With r2SCAN on HSE06 geometries, we obtain for a pair made of a carbon-for-oxygen substitution and a scandium-for-zirconium substitution (CO–ScZr) in monoclinic zirconia (charge 0, spin 1/2, on the O site with 3 Zr at a mean 2.09 Å, about C1 symmetry, nucleus: Zr with 6 O at 2.04 to 2.34 Å and 1 C at 2.41 Å, 2.41 Å from the atom with the most spin) (remark: this charge is never the stable one; the isotropic part lacks core polarization; in a test radical the isotropic part was over 25% off the all-electron value) an axial ⁹¹Zr hyperfine coupling b (A∥ = a + 2b) of -4.16 MHz.